Computed values

When n-type carriers in alpha-ZnP₂ (P4₃2₁2) is calculated with r2SCAN+SOC, the peak τ-scaled power factor σS²/τ at room temperature is 6.4 ×10¹⁰ W/(m K² s), the peak τ-scaled power factor σS²/τ at 600 K is 15 ×10¹⁰ W/(m K² s) and the peak τ-scaled power factor σS²/τ at 900 K is 29 ×10¹⁰ W/(m K² s).
We ran r2SCAN+SOC on holes in MgZn4Se5 (P3m1) and found that its peak thermoelectric power factor per relaxation time at 600 K for a thermopower magnitude of 100 μV/K or more is 9.8 ×10¹⁰ W/(m K² s).